DFT results

- the reaction Mo(PhMe)2(g) + 14 HCOOH(g) → Mo(s) + 28 CO(g) + 22 H2(g): CCSD(T) with measured sublimation enthalpies reaction enthalpy at 298 K 19.55 eV
- the reaction Ru(CH3)Cp(CO)2(g) + 14 N2O(g) → Ru(s) + 8 CO2(g) + 4 H2(g) + 14 N2(g): ωB97M-V with measured sublimation enthalpies (remark: this method missed its lab check) reaction enthalpy at 298 K -43.23 eV
- reaction Ir(CH2CHCH2)3(g) → Ir(s) + 2 CH2CCH2(g) + 3/2 C2H2(g) + 2 H2(g): CCSD(T) with measured sublimation enthalpies reaction enthalpy at 298 K 5.16 eV
- reaction Rh(EtCp)(cod)(g) + 9/2 CH3CH(CH3)OH(g) → Rh(s) + 9/2 CH3C(CH3)O(g) + 15/2 C2H4(g), cod: 1,5-cyclooctadiene: ωB97M-V with measured sublimation enthalpies (remark: this method missed its lab check) reaction enthalpy at 298 K 4.84 eV